DFT results

- hydroxyl-covered (1̄11) face of monoclinic-phase HfO₂ with 2.3 singly coordinated and 2.3 bridging OH species per nm², reaction Ru(dmbd)(CO)3 → Ru(dmbd)(CO)2* + CO (Ru(dmbd)(CO)3 = tricarbonyl(2,3-dimethylbutadiene)ruthenium), lateral cell area: 1.31 nm²: HSE06-D3(BJ)//r2SCAN+rVV10 (remark: not checked against measurements) ΔE_rxn (separated reactants → adsorbed products) -0.49 eV, net reaction energy with reactants and products at infinite separation 0.13 eV, gaseous product desorption energy 0.62 eV
- bare W(110), reaction [C2H5S]* + Hf(NMe2)4 → NMe2* + [C2H5S]Hf(NMe2)3 (Hf(NMe2)4 = tetrakis(dimethylamido)hafnium) at a full inhibitor layer of diethyl disulfide (bound by Et2S2 → 2 C2H5S*; 2.7 per nm²), 1.48 nm² cell: optB88-vdW//r2SCAN+rVV10 (remark: not checked against measurements) ΔE_rxn (separated reactants → adsorbed products) 0.47 eV, net reaction energy with reactants and products at infinite separation 0.88 eV
- bare TiN(100) surface, reaction GaMe3 → GaMe2* + Me* (GaMe3 = trimethylgallium) at a full inhibitor layer of aniline (bound by aniline → C6H6N* + ½ H2; 4.5 per nm²), lateral cell area: 1.78 nm²: optB88-vdW//r2SCAN+rVV10 (remark: not checked against measurements) ΔE_rxn (separated reactants → adsorbed products) 1.34 eV
- amorphous SiO2 with 4.1 OH per nm², reaction [C4H12NSi]* + Mo(MeCp)(CO)2(NO) → [C4H12NSi]Mo(MeCp)(CO)(NO)* + CO (Mo(MeCp)(CO)2(NO) = dicarbonyl(methylcyclopentadienyl)(nitrosyl)molybdenum) at a full inhibitor layer of bis(dimethylamino)dimethylsilane (bound by SiMe2(NMe2)2 + H* → SiC4H12N* + C2H7N; 2.1 per nm²), 1.45 nm² cell: HSE06-D3(BJ)//r2SCAN+rVV10 (remark: not checked against measurements; one patch of a glass that a learned potential made; the slab has a lower form) ΔE_rxn (separated reactants → adsorbed products) 0.54 eV, net reaction energy with reactants and products at infinite separation 0.74 eV